First-principles data

Task: estimate the one-shot HSE06 on r2SCAN+rVV10 orbitals and geometries result for a freestanding HfO2 membrane with (100) faces and 6 cation layers, derived from the polar oIII polymorph (Pca2_1) (c as the polar axis, adsorbate-free 1×2 supercell of area 51 Å² containing 2 Sm_Hf and 1 V_O, dopants in the second cation layer from the surface) (remark: not checked against measurements).
Answer: E_sol(Sm), bixbyite Sm2O3 consumed, monoclinic HfO2 released 0.612 eV per Sm